Simulation summary

ordered AgTe0.5S0.5 (Cmc2_1) by DFT (r2SCAN) => average DOS within approximately ±0.2 eV of the Fermi level 0.103 states/eV per atom, arithmetic mean of the Voigt and Reuss shear moduli 9.46 GPa, Hill-averaged Young's modulus 26.42 GPa, Poisson's ratio (Voigt–Reuss–Hill average) 0.396, isotropic aggregate VP 2.963 km/s, vt (polycrystal) 1.230 km/s
SrAgO2 (P4/mmm), -0.8% uniaxial strain along [001] by r²SCAN+D4 => average DOS within approximately ±0.2 eV of the Fermi level 0.153 states/eV per atom, average Fermi velocity 8.361 10⁵ m/s, strain energy per atom 0.412 meV/atom, uniaxial tensile stress (negative in compression) -1.138 GPa
ZrPtSSe3 (P3m1), +1.5% biaxial strain in the (0001) plane by rVV10 => average DOS within approximately ±0.2 eV of the Fermi level 0.137 states/eV per atom, strain energy per atom 4.685 meV/atom, direction-averaged in-plane stress σip (positive for tension) 2.095 GPa
AgCu6Si (P-6m2) by TM => average DOS within approximately ±0.2 eV of the Fermi level 0.297 states/eV per atom
NbCu2 (I4/mmm) by DFT-PBEsol => average DOS within approximately ±0.2 eV of the Fermi level 0.693 states/eV per atom, average Fermi velocity 5.844 10⁵ m/s, arithmetic mean of the Voigt and Reuss shear moduli 60.78 GPa, Hill-averaged Young's modulus 163.4 GPa, c11 241.8 GPa, c12 134.8 GPa
FeNiSi2 (P4/mmm) by BLYP => average DOS within approximately ±0.2 eV of the Fermi level 0.518 states/eV per atom, average Fermi velocity 3.855 10⁵ m/s, spin polarisation near the Fermi level -25.05 %, maximum local spin moment 0.965 μ_B
CdSnAsSb (R3m) by DFT-PBEsol => average DOS within approximately ±0.2 eV of the Fermi level 0.080 states/eV per atom, arithmetic mean of the Voigt and Reuss shear moduli 17.17 GPa, Hill-averaged Young's modulus 45.72 GPa, c11 80.24 GPa, c12 40.65 GPa, c13 23.78 GPa
Sc6Al2O (Fm-3m) by TM => average DOS within approximately ±0.2 eV of the Fermi level 1.038 states/eV per atom